Computed values

Calculations on SiH3 adsorbate on RuSi(110) in the CsCl structure, terminated by both Ru and Si, carrying 7.2 preadsorbed Cl per nm² (in-plane cell area 0.97 nm²) with rev-vdW-DF2 yield a shortest bond from adsorbate Si to surface Ru of 2.43 Å, a shortest bond from adsorbate Si to surface Si of 2.70 Å, a shortest bond from adsorbate H to surface Ru of 1.70 Å and a longest Si-H bond length within the adsorbate of 1.73 Å.
With rev-vdW-DF2, we obtain for N,N-dimethylsilylamine adsorbed on clean Ru(10-10) (coverage 1.09 per nm², reacted: split into SiC2H6N (on Ru) and 3 × H (on Ru), 3 Si-H bonds opened) a shortest bond from adsorbate Si to surface Ru of 2.45 Å.